Compound  Symmetry  Case  Functional  Remark  Result
Ni₂Ge  P6₃/mmc, #194  crystal structure from r2SCAN  r2SCAN + spin-orbit coupling + Boltzmann transport with a constant relaxation time  the same calculation in r2SCAN missed its lab check on Hall coefficients for a constant mean free path; the lattice has imaginary phonons at 295 K in one or more functionals  ordinary low-field Hall coefficient RH for B ∥ a at 295 K (negative for electrons) 0.512 ×10⁻¹⁰ m³/C; weak-field ordinary Hall constant at 295 K for a c-axis field (positive if hole-like) 1.79 ×10⁻¹⁰ m³/C; low-field ordinary Hall constant at 295 K, averaged over field directions (positive if hole-like) 0.937 ×10⁻¹⁰ m³/C
triclinic IrTe₂  P1̄, #2  r²SCAN geometry, a < b < c setting  r2SCAN + spin-orbit coupling + Boltzmann transport with a constant mean free path  the same calculation in r2SCAN missed its lab check; without dispersion, so weakly bound layers or chains may lie too far apart; the mean Hall coefficient's sign depends on the scattering that is assumed; so anisotropic that a polycrystal's value can lie far from the mean  low-field ordinary Hall constant at 295 K, averaged over field directions (positive if hole-like) 4.30 ×10⁻¹⁰ m³/C
Ca5Hg3  I4/mcm  r2SCAN structure  LAK + Boltzmann transport with a constant mean free path  the same calculation in r2SCAN missed its lab check  ordinary low-field Hall coefficient RH for B ∥ a at 295 K (negative for electrons) -0.703 ×10⁻¹⁰ m³/C; weak-field ordinary Hall constant at 295 K for a c-axis field (positive if hole-like) -3.68 ×10⁻¹⁰ m³/C; low-field ordinary Hall constant at 295 K, averaged over field directions (positive if hole-like) -1.69 ×10⁻¹⁰ m³/C
Sr4In2N  I41/amd  r2SCAN structure  HSE06 + Boltzmann transport with a constant mean free path  the same calculation in r2SCAN missed its lab check; so anisotropic that a polycrystal's value can lie far from the mean  ordinary low-field Hall coefficient RH for B ∥ a at 295 K (negative for electrons) 21.4 ×10⁻¹⁰ m³/C; weak-field ordinary Hall constant at 295 K for a c-axis field (positive if hole-like) 9.52 ×10⁻¹⁰ m³/C; low-field ordinary Hall constant at 295 K, averaged over field directions (positive if hole-like) 17.5 ×10⁻¹⁰ m³/C